{"formula": "SiO2 on Si(001) (model 3)", "case": "Si atom (bonded to 1 O at 1.64 Å and 3 Si at 2.30 to 2.37 Å; bonded to the added O; 0.8 Å into the Si from the interface) at a Si dangling bond (backed by three Si, a centre of the Pb family) with added OH (charge 0; 0.3 Å into the Si from the interface) in a stack", "xc": "HSE06", "remark": "one small model of the interface; includes a wider rearrangement of the stack; atoms move off their sites", "intrinsic-atomic-orbital (IAO) charge of Si (ground state) [e]": 0.54}